Calculated properties

## GaAlBN3 (P3m1, No. 156)
GGA-PBEsol results
volume: 9.3 Å³/atom

## InB2N3 (P3m1, No. 156), -1.2% uniaxial strain along [0001]
HSEsol results
calculated smallest direct gap: 0.983 eV

## Mg3Zn2O5 (C2/m, No. 12), +1.6% biaxial strain in the (001) plane
rigid-ion Morse (force field) results
energy relative to the unstrained cell: 4.913 meV/atom
mean in-plane stress, positive in tension: 5.076 GPa

## In2GaAlN4 (Pm, No. 6)
PET-OMAD-S+D3(BJ) (machine-learned potential) results
volume: 12.8 Å³/atom